With PBEsol, we obtain for the 12-formula-unit anatase TiO2 cell containing 2 Nd_Ti and 1 oxygen vacancy (V_O) (energetically preferred among sampled configurations, mechanically free, P1 structure, axes a ≤ b of the anatase parent cell) (remark: not checked against measurements; the anatase cell is partly reconstructed; includes local shifts around the defects) an avg. Ti polar shift ∥ a of 0.027 angstrom, a b component of the average Ti polar displacement of 0.035 angstrom, a c component of the average Ti polar displacement of 0.016 angstrom and an ionic polarization P_ion (nominal charges) of 13.4 μC cm⁻².
Calculations on the dissociation of adsorbed CH3CH2O into adsorbed CH3CHO and H on Mo(110) with harmonic transition-state theory on RPBE//rev-vdW-DF2 yield a log₁₀ of the forward rate constant kf (s⁻¹) at 200 °C of 4.6, a log₁₀ of the forward rate constant kf (s⁻¹) at 300 °C of 6.0, a log₁₀ of the forward rate constant kf (s⁻¹) at 400 °C of 7.0 and a base-10 logarithm of the per-site reverse rate constant in s⁻¹ at 300 °C and unit coverages of 5.1.
Calculations on a Zn atom (bonded to 3 O at 1.97 to 2.09 Å and 1 C at 2.04 Å; bonded to the added C; 3.8 Å into the amorphous InGaZn4O7 from the interface) at C on O's site with added H (charge 0; spin moment 1 μB; 1.4 Å into the amorphous InGaZn4O7 from the interface) in a stack of amorphous Al2O3 on amorphous InGaZn4O7 with HSE06 ΔSCF (remark: atoms' shifts narrowly missed their lab check; one small model of the interface; the mean of any spin-split line; includes a wider rearrangement of the stack; a lower structure may be missing) yield a Zn 2p XPS peak shift toward higher binding energy from the average position inside the amorphous InGaZn4O7 before the defect is introduced of -0.19 eV.
Calculations on Ti(HBr)N adsorbed on the N/Ti termination of TiN(100) with rev-vdW-DF2 (remark: this method missed its lab check; some starts fell apart, so it may be short-lived) yield a ΔE_form (ref. Ti(s), HBr(g), NH3(g), H2(g)) of 0.52 eV.